Simulation summary

Task: estimate the DFT-HSE06 result for Ag_Zn in zincite (ZnO) (ground-state configuration in each charge state) (remark: not checked against measurements).
Answer: relaxation volume (charge 0) 7.1 Å³, slope of the formation energy with tensile biaxial strain in the (001) plane (charge 0) -108 meV/% and slope of the formation energy with tensile strain under uniaxial stress along [100] (charge 0) -30 meV/%

Task: estimate the DD-r2SCAN result for Zr_Si-Zr_Si in α-quartz SiO2 (P3_221) (ground-state configuration in each charge state) (remark: depends on the cell's size; not checked against measurements).
Answer: relaxation volume (charge +1, Fermi level at the valence band top) 20.0 Å³ and relaxation volume (charge +1, Fermi level at the conduction band bottom) 40.7 Å³

Task: estimate the DFT-r2SCAN result for N_i diffusion in Ti (P6_3/mmc) (at the top of the highest barrier on the 3D diffusion pathway, 5 Ti neighboring N) (remark: rough, from a coarse k-mesh).
Answer: relaxation volume 7.6 Å³

Q: What does DD-r2SCAN give for Hf_Y-O_i in cubic Y2O3 (ground-state configuration in each charge state) (remark: not checked against measurements)?
A: The relaxation volume (charge -1, Fermi level at the valence band top) is -0.2 Å³, the relaxation volume (charge -1, Fermi level at the conduction band bottom) is -4.9 Å³, the slope of the formation energy with tensile biaxial strain in the (001) plane (charge -1, Fermi level at the valence band top, minimum over orientations) is -3 meV/%, the slope of the formation energy with tensile biaxial strain in the (001) plane (charge -1, Fermi level at the valence band top, maximum over orientations) is 6 meV/%, the slope of the formation energy with tensile strain under uniaxial stress along [110] (charge -1, Fermi level at the valence band top, minimum over orientations) is -24 meV/% and the slope of the formation energy with tensile strain under uniaxial stress along [110] (charge -1, Fermi level at the valence band top, maximum over orientations) is 27 meV/%.